pristine W(110), Mo(CO)6 adsorbed on a full inhibitor layer of 2,2,6,6-tetramethyl-3,5-heptanedione (enol) (bound by Hthd → C11H19O2* + ½ H2; 1.3 per nm²), less one molecule per cell,, lateral cell area: 1.48 nm²
functional: rev-vdW-DF2//r2SCAN+rVV10
remark: not checked against measurements; the adsorbed molecule has taken so much charge that it has all but reacted
molecular adsorption energy (negative if bound): -5.02 eV

hydroxylated monoclinic ZrO2(-111), with 4.5 bridging OH per nm², H2O adsorbed on a full inhibitor layer of butanethiol (bound by BuSH + OH* → C4H9S* + H2O; 3.0 per nm²), 1.33 nm² cell
functional: HSE06-D3(BJ)//r2SCAN+rVV10
remark: r2SCAN+rVV10 missed its lab check on layers' densities and losses
molecular adsorption energy (negative if bound): -0.87 eV

pristine Ru(0001), (cyclopentadienyl)trimethoxohafnium adsorbed on a full inhibitor layer of (dimethylamino)trimethylsilane (bound by SiMe3(NMe2) → SiC5H14N* + ½ H2; 1.9 per nm²), lateral cell area: 1.57 nm²
functional: r2SCAN+rVV10
remark: not checked against measurements
molecular adsorption energy (negative if bound): -0.39 eV

Cl-covered Si$_{0.5}$Ge$_{0.5}$(100)-(2×1) in which both atoms of every dimer carry one Cl each, GeH4 adsorbed, lateral cell area: 1.22 nm²
functional: optB88-vdW//r2SCAN+rVV10
remark: not checked against measurements; one random arrangement of the alloy
molecular adsorption energy (negative if bound): -0.20 eV

pristine Mo(110), 1-octanethiol adsorbed, lateral cell area: 1.54 nm²
functional: RPBE//r2SCAN+rVV10
remark: not checked against measurements
molecular adsorption energy (negative if bound): -0.38 eV

silicon (100) surface, 2×1 dimer reconstruction, with one hydrogen atom on each dimer atom, bis(2,4-dimethylpentadienyl)ruthenium adsorbed, lateral cell area: 1.18 nm²
functional: rev-vdW-DF2//r2SCAN+rVV10
remark: not checked against measurements; crowded by its periodic images
molecular adsorption energy (negative if bound): -0.58 eV

methylated a-SiO$_{2}$ slab modeling SiOCH, bearing 2.8 Si-CH$_{3}$ groups and 1.4 OH groups per nm², RuO4 adsorbed on a full inhibitor layer of octylphosphonic acid (bound by OctPO3H2 + OH* → PC8H18O3* + H2O; 0.7 per nm²), lateral cell area: 1.45 nm²
functional: ωB97M-V//r2SCAN+rVV10
remark: not checked against measurements; one patch of a glass that a learned potential made; the slab may have a lower form
molecular adsorption energy (negative if bound): -0.49 eV

amorphous Si$_{3}$N$_{4}$ surface with 4.3 NH$_{2}$ nm⁻² and 4.3 NH nm⁻², tricarbonyl(trimethylenemethane)ruthenium adsorbed on a full inhibitor layer of 2,2,6,6-tetramethyl-3,5-heptanedione (enol) (bound by Hthd + NH2* → C11H19O2* + NH3; 1.7 per nm²), lateral cell area: 1.16 nm²
functional: optB88-vdW//r2SCAN+rVV10
remark: not checked against measurements; one patch of a glass that a learned potential made; the slab has a lower form
molecular adsorption energy (negative if bound): -0.69 eV

amorphous Al2O3 with 7.2 OH per nm², tetrakis(dimethylamido)hafnium adsorbed on a full inhibitor layer of butylphosphonic acid (bound by BuPO3H2 + OH* → PC4H10O3* + H2O; 5.4 per nm²), less one molecule per cell,, 1.11 nm² cell
functional: HSE06-D3(BJ)//r2SCAN+rVV10
remark: not checked against measurements; one patch of a glass that a learned potential made; the reference layer relaxed to a lower form; the slab has a lower form
molecular adsorption energy (negative if bound): -0.88 eV

bare Cu(111), H2 adsorbed, 0.88 nm² cell
functional: rev-vdW-DF2//r2SCAN+rVV10
remark: this method missed its lab check on desorption
molecular adsorption energy (negative if bound): -0.04 eV

a-TiO$_{2}$ with an OH site density of 4.1 sites/nm², tetrakis(dimethylamido)hafnium adsorbed on a full inhibitor layer of pyridine (bound by pyridine + H* → C5H6N*; 1.4 per nm²), less one molecule per cell,, lateral cell area: 1.46 nm²
functional: optB88-vdW//r2SCAN+rVV10
remark: not checked against measurements; one patch of a glass that a learned potential made
molecular adsorption energy (negative if bound): -2.25 eV

clean (100)-oriented TiN surface, chlorotrimethylsilane adsorbed, lateral cell area: 1.16 nm²
functional: RPBE//r2SCAN+rVV10
remark: not checked against measurements; its electronic state is in doubt
molecular adsorption energy (negative if bound): 0.37 eV

OH-covered Cu$_{2}$O(100) (5.6 bridging OH per nm²), a model for native Cu oxide, MoCl5 adsorbed on a full inhibitor layer of aniline (bound by aniline + OH* → C6H6N* + H2O; 4.2 per nm²), lateral cell area: 1.43 nm²
functional: rev-vdW-DF2//r2SCAN+rVV10
remark: not checked against measurements; the adsorbed precursor is ionized, so this holds only at about one per cell
molecular adsorption energy (negative if bound): -0.75 eV

a-HfO$_{2}$ with an OH site density of 6.7 sites/nm², hexafluoroacetylacetone (enol) adsorbed, lateral cell area: 1.19 nm²
functional: optB88-vdW//r2SCAN+rVV10
remark: not checked against measurements; one patch of a glass that a learned potential made
molecular adsorption energy (negative if bound): -1.25 eV

bare C54 TiSi$_{2}$(001) surface, butanal adsorbed, lateral cell area: 1.57 nm²
functional: optB88-vdW//r2SCAN+rVV10
remark: not checked against measurements; the adsorbed molecule has a nearly broken bond; the slab has a lower form
molecular adsorption energy (negative if bound): -2.32 eV

amorphous Ta2O5 with 4.7 OH per nm², bis(ethylcyclopentadienyl)ruthenium adsorbed on a full inhibitor layer of acetic acid (bound by AcOH + OH* → C2H3O2* + H2O; 3.9 per nm²), less one molecule per cell,, 1.27 nm² cell
functional: ωB97M-V//r2SCAN+rVV10
remark: not checked against measurements; includes a rearrangement of the surface; one patch of a glass that a learned potential made; the slab has a lower form
molecular adsorption energy (negative if bound): -1.58 eV

wurtzite CoO(0001) with 5.7 bridging OH per nm² (a model of cobalt's native oxide), H2 adsorbed on a full inhibitor layer of acetylacetone (enol) (bound by Hacac + OH* → C5H7O2* + H2O; 2.8 per nm²), 1.40 nm² cell
functional: rev-vdW-DF2//r2SCAN+rVV10
remark: r2SCAN+rVV10 missed its lab check on layers' densities and losses; this method nearly closes the oxide's gap
molecular adsorption energy (negative if bound): -0.10 eV